DFT results

Crystal  Space group  System  Functional  Remark  Result
HfTi5N5  No. 12  -  LDA  -  enthalpy of formation -2.00 eV per atom
Ba7Al16SnO32  No. 143  -  r2SCAN0  -  mean atomic volume 14.7 Å³/atom
orthorhombic NdVO3  -  (100) surface plane  r²SCAN  -  surface energy σ 1.46 J/m^2
Dy5Bi4Te  No. 87  -  r2SCAN+rVV10  -  incompressibility 64 GPa
LiZn3Ga  Cmcm  -  r²SCAN  -  elongation of the equilibrium crystal shape 1.07; Wulff shape flatness 1.25; fraction of the Wulff shape covered by the predominant {hkl} family 40 %; mean surface energy of the equilibrium morphology 0.77 J/m^2; ΔEf (5 nm particle) -0.031 eV per atom; Wadell sphericity of the Wulff polyhedron 0.93
La2BiCuS5  No. 62  -  HSE  -  computed band gap 1.70 eV
GdZrNi2As2  No. 164  -  r²SCAN  52% if the elements aren't told apart  fraction of the Wulff shape covered by the predominant {hkl} family 27 %
CaRu2B2  No. 139  -  r²SCAN  -  mass per unit volume 5.65 g cm⁻³; E_hull (compound itself excluded from the hull) -20 meV/atom; cohesive energy of the solid 5.82 eV per atom; density of states at the Fermi energy 0.36 per eV per atom